## SnCdPb2S4 [P4mm], +1.5% biaxial (001) strain at constant perpendicular cell length
LDA results
calculated energy gap: 0.00 eV

## V3Mg2O8 [C2/m], (001)-plane biaxial strain: +1.5%
PBEsol results
net magnetization: 0.08 Bohr magnetons per atom